Computed values

Task: estimate the DFT (r2SCAN) result for Sc1 Se3 Y1 [Pnma, no. 62].
Answer: me* along c 0.86 m₀, electron effective mass along [010] 1.3 m₀ and effective mass of electrons along the crystallographic a axis 2.3 m₀

Q: What does DFT (r2SCAN) give for NaBiCu2F8 [I422]?
A: The me* (∥ ab) is 20 m₀.

Q: What does DFT (r2SCAN) give for Ba1 Ca1 O6 Zr2 [Imm2, no. 44]?
A: The effective mass of electrons along the crystallographic a axis is 0.73 m₀, the me* along c is 0.85 m₀ and the electron effective mass along [010] is 2.2 m₀.

Q: What does r2SCAN+U give for O6 Ti2 W1 [C2/m, no. 12]?
A: The electron effective mass along [010] is 0.97 m₀, the conduction-band effective mass at 17° from the normal to the (001) plane is 1.3 m₀ and the conduction-band effective mass at 17° from the a axis is 2.2 m₀.

Task: estimate the DFT (r2SCAN) result for C4 Cd3 O12 Pb1 [R32, no. 155].
Answer: me* (∥ ab) 3.1 m₀ and me* along c 5.5 m₀

Q: What does r2SCAN+rVV10 give for CuInUSe3 [Cmcm]?
A: The me* along c is 1.7 m₀, the effective mass of electrons along the crystallographic a axis is 2.0 m₀ and the electron effective mass along [010] is 5.9 m₀.

Task: estimate the r2SCAN+rVV10 result for Al1 Cs6 Sb3 [P2₁/m, no. 11].
Answer: me* (15° from a*) 0.39 m₀, me* at 15° from c 0.51 m₀ and electron effective mass along [010] 1.1 m₀

Task: estimate the r2SCAN+U result for AgFeSi2O6 [C2/c].
Answer: me* (6° from a*) 31 m₀